First-principles data

## amorphous In-Ga-Zn-O (In:Ga:Zn = 2:1:3), O atom (bonded to 2 In and 2 Zn; 2.78 Å from the defect) at an O vacancy holding one H (charge +1; as H on metal; the missing O was bonded to 2 In and 1 Ga; nearest metals In at 2.1 Å, In at 2.3 Å, Ga at 2.7 Å, Zn at 3.0 Å and Ga at 3.2 Å)
r2SCAN results
remark: not checked against measurements; a learned potential made the glass; includes a lasting rearrangement of the glass; without the cell's charged background, about 0.2 eV higher per unit of positive charge; with the core hole its sign may differ
initial-state oxygen 1s core-electron binding energy minus its mean value in the film without defects: -0.01 eV
O 1s BE shift (initial state only, same atom, defective minus pristine): 0.14 eV

## amorphous In-Zn oxide (In:Zn = 1:1), O atom (bonded to 2 In and 2 Zn; 3.20 Å from the defect) at an O vacancy with one H 4.6 Å away (charge -1; as H on metal; the missing O was bonded to 3 In and 1 Zn; the metals nearest to the vacant site are In at 1.7 Å, In at 2.3 Å, In at 2.5 Å, In at 2.5 Å and Zn at 3.5 Å)
r2SCAN results
remark: not checked against measurements; a learned potential made the glass; it may ionize in a larger cell; metals trap two of the electrons, and in HSE06 such forms are almost never as stable as charge +1; without the cell's charged background, about 0.2 eV higher per unit of positive charge; with the core hole its sign may differ
initial-state oxygen 1s core-electron binding energy minus its mean value in the film without defects: -0.22 eV
O 1s BE shift (initial state only, same atom, defective minus pristine): -0.23 eV

## amorphous In-Ga-Zn-O (In:Ga:Zn = 2:3:1), O atom (bonded to 3 Ga; 2.89 Å from the defect) at an O vacancy holding one H (charge +1; as H on metal; the missing O was bonded to 2 In and 2 Ga; nearest metals Ga at 1.9 Å, Ga at 2.2 Å, In at 2.4 Å, In at 2.4 Å and Zn at 3.5 Å)
r2SCAN results
remark: not checked against measurements; a learned potential made the glass; without the cell's charged background, about 0.2 eV higher per unit of positive charge; with the core hole its sign may differ
initial-state oxygen 1s core-electron binding energy minus its mean value in the film without defects: 0.81 eV
O 1s BE shift (initial state only, same atom, defective minus pristine): 0.03 eV

## amorphous In-Ga-Zn-O (In:Ga:Zn = 1:4:1), O atom (bonded to 3 Ga and 1 Zn; to 2 Ga and 1 Zn without the defect; 3.26 Å from the defect) at an O vacancy holding two H (charge +2; as one H on metal and a hydroxyl; the missing O was bonded to 2 Ga and 1 Zn; nearest metals Ga at 1.8 Å, Ga at 1.9 Å, Zn at 2.6 Å, Ga at 2.9 Å and Ga at 3.7 Å)
r2SCAN results
remark: not checked against measurements; a learned potential made the glass; without the cell's charged background, about 0.2 eV higher per unit of positive charge; with the core hole its sign may differ
initial-state oxygen 1s core-electron binding energy minus its mean value in the film without defects: 0.79 eV
O 1s BE shift (initial state only, same atom, defective minus pristine): 0.31 eV

## amorphous In-Ga-Zn-O (In:Ga:Zn = 2:1:2), O atom (bonded to 1 In and 3 Zn; 3.29 Å from the defect) at an O vacancy holding one H (charge +1; as H on metal; the missing O was bonded to 1 In, 1 Ga and 1 Zn; nearest metals Ga at 1.9 Å, Zn at 2.2 Å, Zn at 2.7 Å, In at 3.0 Å and Ga at 3.7 Å)
r2SCAN results
remark: not checked against measurements; a learned potential made the glass; without the cell's charged background, about 0.2 eV higher per unit of positive charge; with the core hole its sign may differ
initial-state oxygen 1s core-electron binding energy minus its mean value in the film without defects: 0.32 eV
O 1s BE shift (initial state only, same atom, defective minus pristine): 0.13 eV

## amorphous In-Ga-Zn-O (In:Ga:Zn = 3:2:1), O atom (bonded to 1 In, 1 Ga and 2 Zn; to 1 Ga and 2 Zn without the defect; 3.84 Å from the defect) at interstitial H (charge +1; as a hydroxyl; nearest metals Ga at 2.4 Å, Zn at 2.4 Å, Zn at 2.6 Å, In at 2.6 Å and In at 2.7 Å)
r2SCAN results
remark: not checked against measurements; a learned potential made the glass; without the cell's charged background, about 0.2 eV higher per unit of positive charge; with the core hole its sign may differ
initial-state oxygen 1s core-electron binding energy minus its mean value in the film without defects: 0.28 eV
O 1s BE shift (initial state only, same atom, defective minus pristine): 0.26 eV

## amorphous InGaO_x (In/Ga = 3/1), O atom (bonded to 4 In; to 3 In and 1 Ga without the defect; 3.62 Å from the defect) at an O vacancy holding one H (charge +1; as H on metal; the missing O was bonded to 3 In; nearest metals In at 2.2 Å, In at 2.5 Å, In at 2.6 Å, In at 2.8 Å and Ga at 3.0 Å)
r2SCAN results
remark: not checked against measurements; a learned potential made the glass; without the cell's charged background, about 0.2 eV higher per unit of positive charge; with the core hole its sign may differ
initial-state oxygen 1s core-electron binding energy minus its mean value in the film without defects: 0.11 eV
O 1s BE shift (initial state only, same atom, defective minus pristine): 0.13 eV

## amorphous GaZnO_x (Ga/Zn = 1/1), O atom (bonded to 2 Ga and 2 Zn; 3.12 Å from the defect) at an O vacancy with one H 4.0 Å away (charge -1; as H on metal; the missing O was bonded to 2 Ga and 2 Zn; the metals nearest to the vacant site are Ga at 1.3 Å, Zn at 1.8 Å, Zn at 2.1 Å, Zn at 3.2 Å and Zn at 3.4 Å)
r2SCAN results
remark: not checked against measurements; a learned potential made the glass; metals trap two of the electrons; without the cell's charged background, about 0.2 eV higher per unit of positive charge; with the core hole its sign may differ
initial-state oxygen 1s core-electron binding energy minus its mean value in the film without defects: 0.29 eV
O 1s BE shift (initial state only, same atom, defective minus pristine): -0.30 eV

## amorphous In-Ga-Zn-O (In:Ga:Zn = 4:1:1), O atom (bonded to 3 In and 1 Zn; 3.33 Å from the defect) at an O vacancy holding two H (charge +2; as one H on metal and a hydroxyl; the missing O was bonded to 3 In; nearest metals In at 2.1 Å, In at 2.1 Å, In at 2.2 Å, In at 3.0 Å and In at 3.5 Å)
r2SCAN results
remark: not checked against measurements; a learned potential made the glass; the structure isn't a minimum in HSE06; without the cell's charged background, about 0.2 eV higher per unit of positive charge; with the core hole its sign may differ
initial-state oxygen 1s core-electron binding energy minus its mean value in the film without defects: 0.37 eV
O 1s BE shift (initial state only, same atom, defective minus pristine): 0.08 eV

## amorphous InZnO_x (In/Zn = 1/2), O atom (bonded to 3 In and 1 Zn; 3.40 Å from the defect) at an O vacancy with two H 4.3 Å away (charge 0; as two H on metals; the missing O was bonded to 4 In; the metals nearest to the vacant site are In at 2.2 Å, In at 2.7 Å, In at 2.7 Å, In at 2.9 Å and Zn at 3.0 Å)
r2SCAN results
remark: not checked against measurements; a learned potential made the glass; includes a lasting rearrangement of the glass; with the core hole its sign may differ
initial-state oxygen 1s core-electron binding energy minus its mean value in the film without defects: 0.41 eV
O 1s BE shift (initial state only, same atom, defective minus pristine): 0.12 eV

## amorphous GaZnO_x (Ga/Zn = 2/1), O atom (bonded to 1 Ga and 3 Zn; 3.95 Å from the defect) at interstitial H (charge +1; as a hydroxyl; nearest metals Zn at 2.4 Å, Zn at 2.5 Å, Ga at 2.6 Å, Zn at 2.7 Å and Ga at 3.0 Å)
r2SCAN results
remark: not checked against measurements; a learned potential made the glass; includes a lasting rearrangement of the glass; without the cell's charged background, about 0.2 eV higher per unit of positive charge; with the core hole its sign may differ
initial-state oxygen 1s core-electron binding energy minus its mean value in the film without defects: 0.52 eV
O 1s BE shift (initial state only, same atom, defective minus pristine): 0.38 eV

## amorphous InGaO_x (In/Ga = 1/5), O atom (bonded to 3 Ga; 2.99 Å from the defect) (the higher in shift of 2 such) at an O vacancy holding one H (charge +1; as H on metal; the missing O was bonded to 1 In and 2 Ga; nearest metals Ga at 2.0 Å, In at 2.1 Å, Ga at 3.0 Å, Ga at 3.1 Å and Ga at 3.6 Å)
r2SCAN results
remark: not checked against measurements; a learned potential made the glass; without the cell's charged background, about 0.2 eV higher per unit of positive charge; with the core hole its sign may differ
initial-state oxygen 1s core-electron binding energy minus its mean value in the film without defects: 0.71 eV
O 1s BE shift (initial state only, same atom, defective minus pristine): 0.08 eV

## amorphous InGaO_x (In/Ga = 1/2), O atom (bonded to 1 In and 3 Ga; 2.75 Å from the defect) at an O vacancy (charge +2; the missing O was bonded to 1 In and 2 Ga; nearest metals In at 2.4 Å, Ga at 2.5 Å, Ga at 2.6 Å, Ga at 2.8 Å and Ga at 3.2 Å)
r2SCAN results
remark: not checked against measurements; a learned potential made the glass; includes a lasting rearrangement of the glass; without the cell's charged background, about 0.2 eV higher per unit of positive charge; with the core hole its sign may differ
initial-state oxygen 1s core-electron binding energy minus its mean value in the film without defects: 0.10 eV
O 1s BE shift (initial state only, same atom, defective minus pristine): 0.04 eV

## amorphous InZnO_x (In/Zn = 1/3), O atom (bonded to 4 Zn; 3.51 Å from the defect) at an O vacancy holding one H (charge -1; as H on metal; the missing O was bonded to 1 In and 3 Zn; nearest metals In at 1.5 Å, Zn at 1.8 Å, Zn at 1.9 Å, Zn at 2.2 Å and In at 3.3 Å)
r2SCAN results
remark: not checked against measurements; a learned potential made the glass; it may ionize in a larger cell; metals trap two of the electrons, and in HSE06 such forms are almost never as stable as charge +1; without the cell's charged background, about 0.2 eV higher per unit of positive charge; with the core hole its sign may differ
initial-state oxygen 1s core-electron binding energy minus its mean value in the film without defects: -0.07 eV
O 1s BE shift (initial state only, same atom, defective minus pristine): -0.07 eV

## amorphous In-Ga-Zn-O (In:Ga:Zn = 5:1:6), O atom (bonded to 1 In, 1 Ga and 2 Zn; 2.58 Å from the defect) at interstitial H (charge -1; as H on metal; nearest metals In at 1.9 Å, In at 2.1 Å, Zn at 2.7 Å, Zn at 2.9 Å and In at 3.1 Å)
r2SCAN results
remark: not checked against measurements; a learned potential made the glass; usually not the lowest form at this charge; without the cell's charged background, about 0.2 eV higher per unit of positive charge; with the core hole its sign may differ
initial-state oxygen 1s core-electron binding energy minus its mean value in the film without defects: 0.06 eV
O 1s BE shift (initial state only, same atom, defective minus pristine): -0.09 eV

## amorphous Ga2O3, O atom (bonded to 3 Ga; 3.08 Å from the defect) (the higher in shift of 2 such) at an O vacancy holding one H (charge +1; as H on metal; the missing O was bonded to 3 Ga; nearest metals Ga at 1.6 Å, Ga at 2.8 Å, Ga at 3.0 Å, Ga at 3.1 Å and Ga at 3.3 Å)
r2SCAN results
remark: not checked against measurements; a learned potential made the glass; without the cell's charged background, about 0.2 eV higher per unit of positive charge; with the core hole its sign may differ
initial-state oxygen 1s core-electron binding energy minus its mean value in the film without defects: 0.36 eV
O 1s BE shift (initial state only, same atom, defective minus pristine): 0.18 eV

## amorphous In-Ga-Zn-O (In:Ga:Zn = 5:1:3), O vacancy (charge +2)
r2SCAN results
remark: not checked against measurements; a learned potential made the glass; without the cell's charged background, about 0.2 eV higher per unit of positive charge; with the core hole its sign may differ; some sites aren't minima in HSE06; some sites include a lasting rearrangement of the glass
ΔBE(O 1s) (initial state, with defect minus without for the same atoms, mean over O at r ≤ 4 Å from the defect, 27-site average): 0.14 eV
lowest of 27 per-site averages of the initial-state O 1s XPS binding energy shift for oxygen within 4 Å of the defect, with respect to the same atoms in its absence: -0.12 eV
highest of 27 per-site averages of the initial-state O 1s XPS binding energy shift for oxygen within 4 Å of the defect, with respect to the same atoms in its absence: 0.36 eV

## amorphous GaZnO_x (Ga/Zn = 5/1), O atom (bonded to 2 Ga and 1 Zn; 3.94 Å from the defect) at interstitial H (charge -1; as a hydroxyl; nearest metals Ga at 2.4 Å, Ga at 2.6 Å, Ga at 2.7 Å, Zn at 3.0 Å and Ga at 3.2 Å)
r2SCAN results
remark: not checked against measurements; a learned potential made the glass; metals trap two of the electrons; without the cell's charged background, about 0.2 eV higher per unit of positive charge; with the core hole its sign may differ
initial-state oxygen 1s core-electron binding energy minus its mean value in the film without defects: -0.43 eV
O 1s BE shift (initial state only, same atom, defective minus pristine): -0.35 eV

## amorphous InGaO_x (In/Ga = 1/1), O atom (bonded to 1 In and 2 Ga; 2.64 Å from the defect) at interstitial H (charge -1; as H on metal; nearest metals Ga at 1.8 Å, In at 1.9 Å, In at 3.0 Å, In at 3.6 Å and In at 3.7 Å)
r2SCAN results
remark: not checked against measurements; a learned potential made the glass; usually not the lowest form at this charge; includes a lasting rearrangement of the glass; without the cell's charged background, about 0.2 eV higher per unit of positive charge; with the core hole its sign may differ
initial-state oxygen 1s core-electron binding energy minus its mean value in the film without defects: 0.24 eV
O 1s BE shift (initial state only, same atom, defective minus pristine): -0.05 eV

## amorphous GaZnO_x (Ga/Zn = 1/5), O atom (bonded to 4 Zn; 2.84 Å from the defect) at an O vacancy (charge +2; the missing O was bonded to 4 Zn; nearest metals Zn at 1.9 Å, Zn at 2.0 Å, Zn at 2.3 Å, Zn at 2.4 Å and Ga at 2.9 Å)
r2SCAN results
remark: not checked against measurements; a learned potential made the glass; without the cell's charged background, about 0.2 eV higher per unit of positive charge; with the core hole its sign may differ
initial-state oxygen 1s core-electron binding energy minus its mean value in the film without defects: 0.04 eV
O 1s BE shift (initial state only, same atom, defective minus pristine): 0.18 eV

## amorphous In-Ga-Zn-O (In:Ga:Zn = 1:3:2), O atom (bonded to 3 Ga; 3.63 Å from the defect) at interstitial H (charge -1; as a hydroxyl; nearest metals Zn at 2.4 Å, Ga at 2.4 Å, In at 2.7 Å, Zn at 2.8 Å and Zn at 2.8 Å)
r2SCAN results
remark: not checked against measurements; a learned potential made the glass; metals trap two of the electrons, and in HSE06 such forms are almost never as stable as charge +1; without the cell's charged background, about 0.2 eV higher per unit of positive charge; with the core hole its sign may differ
initial-state oxygen 1s core-electron binding energy minus its mean value in the film without defects: 0.04 eV
O 1s BE shift (initial state only, same atom, defective minus pristine): 0.15 eV

## amorphous InGaO_x (In/Ga = 2/1), O atom (bonded to 4 In; 2.93 Å from the defect) at interstitial H (charge +1; as a hydroxyl; nearest metals In at 2.5 Å, In at 2.6 Å, Ga at 2.6 Å, In at 3.0 Å and In at 3.3 Å)
r2SCAN results
remark: not checked against measurements; a learned potential made the glass; without the cell's charged background, about 0.2 eV higher per unit of positive charge; with the core hole its sign may differ
initial-state oxygen 1s core-electron binding energy minus its mean value in the film without defects: 0.01 eV
O 1s BE shift (initial state only, same atom, defective minus pristine): 0.05 eV

## amorphous In-Ga-Zn oxide (In:Ga:Zn = 3:1:1), O atom (bonded to 2 In, 1 Ga and 1 Zn; 3.54 Å from the defect) at an O vacancy (charge +2; the missing O was bonded to 2 In and 2 Zn; nearest metals Zn at 2.1 Å, In at 2.2 Å, In at 2.4 Å, Zn at 3.1 Å and In at 3.8 Å)
r2SCAN results
remark: not checked against measurements; a learned potential made the glass; without the cell's charged background, about 0.2 eV higher per unit of positive charge; with the core hole its sign may differ
initial-state oxygen 1s core-electron binding energy minus its mean value in the film without defects: 0.41 eV
O 1s BE shift (initial state only, same atom, defective minus pristine): -0.07 eV

## amorphous InZnO_x (In/Zn = 2/1), O atom (bonded to 3 In and 1 Zn; to 3 In without the defect; 1.71 Å from the defect) at interstitial H (charge +1; as a hydroxyl; nearest metals Zn at 2.3 Å, Zn at 2.4 Å, In at 2.7 Å, Zn at 2.9 Å and In at 2.9 Å)
r2SCAN results
remark: not checked against measurements; a learned potential made the glass; without the cell's charged background, about 0.2 eV higher per unit of positive charge; with the core hole its sign may differ
initial-state oxygen 1s core-electron binding energy minus its mean value in the film without defects: 0.19 eV
O 1s BE shift (initial state only, same atom, defective minus pristine): 0.18 eV